Simulation summary

rock-salt CrN in Fm-3m by r2SCAN -> ΔEf -0.86 eV per atom; vs observed: formation enthalpy -123.1 kJ/mol (298 K)
yttrium boride (Y4B) in P21/m by r2SCAN -> ΔEf -0.16 eV per atom
ruthenium phosphide (Ru3P4) in P21/m by r2SCAN+rVV10 -> ΔEf -0.57 eV per atom
yttrium rhenium carbide (Y2ReC2) in Pnma by r2SCAN -> ΔEf -0.55 eV per atom
CuSe in P4/nmm by r2SCAN+rVV10 -> ΔEf -0.12 eV per atom; vs observed: CuSe (α, P63/mmc): formation enthalpy -0.205 eV/atom (298.15 K, direct synthesis calorimetry)
BOs3Si2Zr3 in P-62m by r2SCAN -> ΔEf -0.82 eV per atom
lanthanum sulfide (LaS2) in P4/nmm, no spin by r2SCAN+rVV10 -> ΔEf -2.08 eV per atom; vs observed: LaS2 (phase not stated): formation enthalpy -2.265 eV/atom (298 K)
Fe-Pt-Cu compound FePt6Cu in Fm-3m by r2SCAN -> ΔEf -0.21 eV per atom
titanium germanide (Ti5Ge) in Cmmm by r2SCAN -> ΔEf -0.28 eV per atom
copper cobalt scandium oxide (CuCoSc2O5) in P3m1 by r2SCAN+U+rVV10 -> ΔEf -2.54 eV per atom
molybdenum silver carbide (Mo6AgC) in R-3m by r2SCAN -> ΔEf 0.36 eV per atom
B2Ge2O7 in C2/m by r2SCAN -> ΔEf -2.00 eV per atom
Hf9Zr5Ge2O32 in P1 by HSE06 -> ΔEf -3.36 eV per atom
strontium molybdenum oxide (Sr4Mo4O11) in Pba2 by r2SCAN -> ΔEf -2.25 eV per atom
CaYFe4Si4 in P4/mmm by r2SCAN -> ΔEf -0.46 eV per atom
manganese cobalt phosphide (Mn3CoP3) in Cmcm by r2SCAN+rVV10 -> ΔEf -0.56 eV per atom